## H-saturated Si(100)-2×1 (two H per dimer, one on each Si), gain peak (mostly the antisymmetric deformation of CH3 bonded to N; the lower in wavenumber of 2 such) in the infrared difference spectrum (after less before, reacting groups only, field normal to the surface, 20 cm-1 line width) of the step Si-H* + Hf(NEtMe)4 → Si-Hf(NEtMe)3* + HNEtMe, 1.2 nm² supercell
r²SCAN+rVV10 results
remark: not checked against measurements; this method's intensities are noisy on Si and Ge, and weak ones by twofold or more; the product may have lower forms
infrared intensity per cell of a single line as high as the gain peak: 5.7 km/mol